Computed values

Calculations on the neutral carbon vacancy (site 2 of 3) in tetragonal SnSi<sub>5</sub>C<sub>6</sub> [P-4m2, #115] (supercell size: 48 atoms, reference: pure elements) with DFT (LDA) (remark: doubtful: it includes the strain energy of another functional's geometry) yield a defect formation enthalpy ΔH<sub>f</sub> of 3.94 eV.
Calculations on ZnGePAs [Cc] with DFT-PBEsol yield a hole effective mass m<sub>h</sub>* harmonically averaged over directions of 0.132 m₀, a G<sub>Hill</sub> of 45.51 GPa, a Young's modulus (Voigt–Reuss–Hill average) of 113.7 GPa, a Poisson's ratio ν<sub>H</sub> in the Hill approximation of 0.249 and a polycrystalline longitudinal elastic wave velocity v<sub>l</sub> of 5.312 km s⁻¹.
With hybrid DFT (HSE06), we obtain for an arsenic dopant on a germanium site (next to 3 Ge, 5 Mo and 2 Si) in monoclinic Mo<sub>3</sub>Ge<sub>4</sub>Si<sub>2</sub> [C2/m, #12] (1 of 12 replaced) a substitution energy E<sub>sub</sub> of 0.31 eV.
Calculations on a phosphorus dopant on a nitrogen site in trigonal SrCa<sub>2</sub>N<sub>2</sub> [P-3m1, #164] (1 of 12 replaced) with DD-r2SCANH yield a computed largest energy gap near the Fermi level of 3.128 eV and a computed energy gap between occupied and unoccupied states of 3.128 eV.
With DFT-PBEsol, we obtain for a neutral Te-on-S antisite (site 2 of 2) in Zn4S3Te [Amm2] (32-atom cell, from the pure elements) a defect formation enthalpy ΔH<sub>f</sub> of 0.92 eV.
With DFT (LDA), we obtain for the (010) surface of CoSn4 [Ccce] (23.0 Å film) (remark: doubtful: it includes the strain energy of another functional's geometry) a specific surface energy of 0.62 J m-2.
With PBEsol+DMFT, we obtain for O substituting for N in Cr3PtN [R-3m] (1 in 7) a maximum PM-phase persistent d-shell moment of 3.009 μB and a maximum instantaneous local moment of a d shell of 3.357 μB.
Calculations on a (100) thin film of Pt<sub>3</sub>Ni (approximately 8 Å thick, with Co on the outermost Ni sites) with HISS (remark: doubtful: the cells may be in different spin or electronic states, so their differences needn't come from the stated change) yield a magnetization M of 0.65 Bohr magnetons per atom.
With r2SCAN+SOC, we obtain for an yttrium dopant on a lanthanum site (next to 4 Ag and 8 Si) in orthorhombic La<sub>2</sub>AgSi<sub>3</sub> [Fmmm, #69] (1 of 8 replaced) (remark: doubtful: it includes the strain energy of another functional's geometry) a substitution energy E<sub>sub</sub> of 0.30 eV.
With DFT-PBEsol, we obtain for a monoclinic CuGeO<sub>3</sub>(010) slab [P2<sub>1</sub>/c, #14] (6.8 Å thick) (remark: doubtful: two programs disagree under PBEsol) a magnetization M of 0.20 Bohr magnetons per atom.
With DFT (r2SCAN), we obtain for a rhombohedral Ta<sub>2</sub>W<sub>3</sub>(0001) slab [R-3m, #166] (13.9 Å thick) a WF of 3.96 eV.
With hybrid DFT (HSE06), we obtain for the (100) surface of Ta4Nb5 [I4/mmm] (4.9 Å film) a computed band-gap energy of 0.00 eV.
Calculations on the neutral carbon vacancy in Ti<sub>2</sub>CF<sub>2</sub> MXene (supercell size: 35 atoms, reference: pure elements) with rVV10 yield a defect formation enthalpy ΔH<sub>f</sub> of 2.95 eV.
With rMS-RPBEl, we obtain for the neutral aluminum vacancy in orthorhombic LaIrAl [Pnma, #62] (supercell size: 24 atoms) a D(E) averaged from about 0.4 eV below to about 0.4 eV above E<sub>F</sub> of 0.618 states/eV per atom.
Calculations on an anti-CdCl2-type Y<sub>2</sub>C(10-11) slab (12.2 Å thick) with DFT (r2SCAN) yield a D(E) averaged from about 0.2 eV below to about 0.2 eV above E<sub>F</sub> of 0.831 states/eV per atom.
Calculations on a neutral interstitial hydrogen atom in trigonal Ba<sub>3</sub>ZrCr<sub>2</sub>O<sub>9</sub> [P-3m1, #164] (supercell size: 30 atoms) with DFT (r2SCAN) (remark: doubtful: the cell's symmetry or starting geometry may have kept it from a lower structure) yield a max. displacement of host atoms of 0.235 Å.
Calculations on a (100) thin film of YMnSiN (around 7 Å in thickness, indices relative to the ordered structure's axes, outermost Mn exchanged for Fe) with hybrid DFT (HSE06) yield a D(E) averaged from about 0.2 eV below to about 0.2 eV above E<sub>F</sub> of 0.164 states/eV per atom, a spin polarisation in the vicinity of the Fermi level of -42.68 % and a highest spin magnetic moment among all atomic sites of 2.729 μB.
Calculations on a wurtzite MgS(11-20) slab [P6<sub>3</sub>mc, #186] (10.1 Å thick) with DFT-PBEsol yield an electron affinity (EA) of 3.10 eV.
With DFT (r2SCAN), we obtain for neutral antisite arsenic on the cobalt sublattice in orthorhombic CoNiAs [Pnma, #62] (supercell size: 24 atoms, reference: pure elements) (remark: doubtful: it includes the strain energy of another functional's geometry) a defect formation enthalpy ΔH<sub>f</sub> of 3.37 eV.
Calculations on an yttrium dopant on a lanthanum site in trigonal La<sub>6</sub>RhCo<sub>2</sub> [P-31m, #162] (1 of 18 replaced) with DFT-PBEsol yield a D(E) averaged from about 0.4 eV below to about 0.4 eV above E<sub>F</sub> of 0.971 states/eV per atom.
With DFT-PBEsol, we obtain for a neutral vanadium self-interstitial in rhombohedral V<sub>2</sub>Te<sub>3</sub> [R-3c, #167] (Te-rich case, periodic cell with 30 atoms) a defect formation enthalpy ΔH<sub>f</sub> of 1.18 eV.
With DFT (r2SCAN), we obtain for a tetragonal Sc<sub>3</sub>GeN(100) slab [P4/mbm, #127] (12.2 Å thick) a mean nearest-neighbor separation of 2.291 Å, a slab thickness d between the centres of the outermost atoms of 11.52 Å and a smallest interatomic separation of 2.045 Å.
With rVV10, we obtain for Fe substituting for Nb in 2H-NbSe2 [P63/mmc] (1 in 8) (remark: doubtful) a spin polarisation in the vicinity of the Fermi level of -2.90 %.
Calculations on a sheet of LaHCl2 [R3m] (1 layer) with r2SCAN+D3(BJ) yield an electron affinity (EA) of 3.20 eV.
Calculations on an orthorhombic Pd<sub>8</sub>AgZn<sub>2</sub>(010) slab [Immm, #71] (10.3 Å thick) with hybrid DFT (HSE06) yield a computed band-gap energy of 0.00 eV.
Calculations on the neutral tellurium vacancy in rhombohedral Sb<sub>3</sub>Te<sub>2</sub> [R-3m, #166] (supercell size: 65 atoms) with SOGGA yield a D(E) averaged from about 0.4 eV below to about 0.4 eV above E<sub>F</sub> of 0.489 states/eV per atom.
Calculations on hexagonal AmCl<sub>3</sub> [P6<sub>3</sub>/m, #176] with MVS yield a magnetization M of 1.50 Bohr magnetons per atom.
With DFT (r2SCAN), we obtain for Sc substituting for Zn in ZnWO4 [P2/c] (1 in 4) a substitution energy E<sub>sub</sub> of -4.15 eV.
Calculations on the (11-20) surface of Ge3C [R-3m] (3.6 Å film) with DFT (LDA) (remark: doubtful: it includes the strain energy of another functional's geometry) yield a specific surface energy of 0.74 J m-2.
With vdW-DF-cx, we obtain for orthorhombic PdAu<sub>4</sub>Al [Amm2, #38] a D(E) averaged from about 0.2 eV below to about 0.2 eV above E<sub>F</sub> of 0.342 states/eV per atom.
With optPBE-vdW, we obtain for an antimony dopant on a selenium site (2-fold site) in orthorhombic PbSe<sub>3</sub> [Pnma, #62] (1 of 24 replaced) a net spin magnetic moment per cell of 0.926 μB and a highest spin magnetic moment among all atomic sites of 0.180 μB.
Calculations on a zinc dopant on an iron site in CuAl2-type FeGe<sub>2</sub> (1 of 8 replaced) with DFT (r2SCAN) yield a lattice parameter a of 5.955 Å, a unit-cell edge length c of 4.949 Å, a ⟨d<sub>NN</sub>⟩ (dopant site, 10-fold coordination) of 2.639 Å and a volumetric strain based on volume per atom of 1.895 %.